{"formula": "Sc4SiPTe2", "sg": "P2/m", "xc": "r2SCAN", "resistivity × MFP, worst axis [×10⁻¹⁶ Ω m²]": 40.0}
{"formula": "Rh3Ni3Ta2", "sg": "Pmmm, No. 47", "xc": "r2SCAN", "resistivity × MFP, worst axis [×10⁻¹⁶ Ω m²]": 28.2}
{"formula": "RuMgLa", "sg": "C2/m, No. 12", "xc": "r2SCAN", "resistivity × MFP, worst axis [×10⁻¹⁶ Ω m²]": 37.3}
{"formula": "Ni3Pd3Se8", "sg": "R-3m", "xc": "r2SCAN", "resistivity × MFP, worst axis [×10⁻¹⁶ Ω m²]": 22.8, "current spin polarization [%]": 26}
{"formula": "InZnAg4", "sg": "C2/m, No. 12", "xc": "r2SCAN", "resistivity × MFP, worst axis [×10⁻¹⁶ Ω m²]": 13.9}
{"formula": "Ga3NiHf2", "sg": "Cm, No. 8", "xc": "r2SCAN", "resistivity × MFP, worst axis [×10⁻¹⁶ Ω m²]": 22.0}
{"formula": "Sc10Ge3Sb3", "sg": "P-62m, No. 189", "xc": "r2SCAN", "resistivity × MFP, worst axis [×10⁻¹⁶ Ω m²]": 27.9}
{"formula": "AgRhSc2", "sg": "P4/mmm, No. 123", "xc": "r2SCAN", "resistivity × MFP, worst axis [×10⁻¹⁶ Ω m²]": 10.3}
{"formula": "Cu7Ni5", "sg": "C2/m, No. 12", "xc": "r2SCAN", "resistivity × MFP, worst axis [×10⁻¹⁶ Ω m²]": 17.6}
{"formula": "La6SiAs2Se3", "sg": "C2/m, No. 12", "xc": "r2SCAN+rVV10", "resistivity × MFP, worst axis [×10⁻¹⁶ Ω m²]": 27.7}
{"formula": "Sn2Ag2HfSc", "sg": "P3m1, No. 156", "xc": "r2SCAN", "resistivity × MFP, worst axis [×10⁻¹⁶ Ω m²]": 26.9}
{"formula": "Ag2FeZr6", "sg": "P-62m, No. 189", "xc": "r2SCAN", "resistivity × MFP, worst axis [×10⁻¹⁶ Ω m²]": 34.2}
{"formula": "V12Ge3P", "sg": "Pmmm, No. 47", "xc": "r2SCAN", "resistivity × MFP, worst axis [×10⁻¹⁶ Ω m²]": 12.7, "current spin polarization [%]": -1}
{"formula": "Hf3Zr5N2", "sg": "Ibam", "xc": "r2SCAN", "resistivity × MFP, worst axis [×10⁻¹⁶ Ω m²]": 28.1}
{"formula": "Rh2GeP", "sg": "Pmc21, No. 26", "xc": "r2SCAN", "resistivity × MFP, worst axis [×10⁻¹⁶ Ω m²]": 45.3}
{"formula": "Sc6Zn2Al", "sg": "Immm", "xc": "r2SCAN", "resistivity × MFP, worst axis [×10⁻¹⁶ Ω m²]": 43.2}
{"formula": "SnPd4Sc3", "sg": "P4/mmm, No. 123", "xc": "r2SCAN", "resistivity × MFP, worst axis [×10⁻¹⁶ Ω m²]": 16.2}
{"formula": "PtCuAl", "sg": "C2/m", "xc": "r2SCAN", "resistivity × MFP, worst axis [×10⁻¹⁶ Ω m²]": 11.0}
{"formula": "Pd2Y3Si3", "sg": "Cmcm, No. 63", "xc": "r2SCAN", "resistivity × MFP, worst axis [×10⁻¹⁶ Ω m²]": 77.2}
{"formula": "Cu5Pd5Ca2", "sg": "Pmmm, No. 47", "xc": "r2SCAN", "resistivity × MFP, worst axis [×10⁻¹⁶ Ω m²]": 16.7}
{"formula": "Y4C2Te", "sg": "R-3m, No. 166", "xc": "r2SCAN+rVV10", "resistivity × MFP, worst axis [×10⁻¹⁶ Ω m²]": 157, "current spin polarization [%]": 5}
{"formula": "Bi3Pd12Zr", "sg": "P4/mmm, No. 123", "xc": "r2SCAN", "resistivity × MFP, worst axis [×10⁻¹⁶ Ω m²]": 28.5}
{"formula": "In3Rh2Y2", "sg": "C2/m, No. 12", "xc": "r2SCAN", "resistivity × MFP, worst axis [×10⁻¹⁶ Ω m²]": 22.9}
{"formula": "Ga2Pt8Fe", "sg": "C2/m, No. 12", "xc": "r2SCAN", "resistivity × MFP, worst axis [×10⁻¹⁶ Ω m²]": 20.9, "current spin polarization [%]": 37}
{"formula": "Ag2Sr5", "sg": "C2/c, No. 15", "xc": "r2SCAN", "resistivity × MFP, worst axis [×10⁻¹⁶ Ω m²]": 38.0, "current spin polarization [%]": -12}
{"formula": "PtIr3Ca2Si4", "sg": "P-4m2, No. 115", "xc": "r2SCAN", "resistivity × MFP, worst axis [×10⁻¹⁶ Ω m²]": 30.4}
{"formula": "Ta5Nb5Ir2", "sg": "C2/m", "xc": "r2SCAN", "resistivity × MFP, worst axis [×10⁻¹⁶ Ω m²]": 15.9}
{"formula": "In5Ag2Sc4", "sg": "P2/m, No. 10", "xc": "r2SCAN", "resistivity × MFP, worst axis [×10⁻¹⁶ Ω m²]": 29.2}
{"formula": "Sn3In3Mg2", "sg": "Pmmm, No. 47", "xc": "r2SCAN", "resistivity × MFP, worst axis [×10⁻¹⁶ Ω m²]": 11.6}
{"formula": "Zn2La", "sg": "P63/mmc, No. 194", "xc": "r2SCAN", "resistivity × MFP, worst axis [×10⁻¹⁶ Ω m²]": 23.1}
{"formula": "PtRhZr4", "sg": "I422, No. 97", "xc": "r2SCAN", "resistivity × MFP, worst axis [×10⁻¹⁶ Ω m²]": 15.9}
{"formula": "MnAgTeO6", "sg": "P-31c, No. 163", "xc": "r2SCAN", "resistivity × MFP, worst axis [×10⁻¹⁶ Ω m²]": 53.8, "current spin polarization [%]": 100}